Simulation summary

| formula | symmetry | case | method | remark | isotropic ¹¹⁹Sn hyperfine coupling a [MHz] | axial ¹¹⁹Sn hyperfine coupling b (A∥ = a + 2b) [MHz] |
|---|---|---|---|---|---|---|
| rutile SnO2 | P42/mnm | Rh on Sn's site, charge +1, spin 1, about D2h symmetry, nucleus: Sn with 6 O at 2.05 to 2.14 Å, 3.72 Å from the atom with the most spin, mean of 4 alike | DD-PBE0 on HSE06 geometries | the isotropic part lacks core polarization | 25.8 | -0.87 |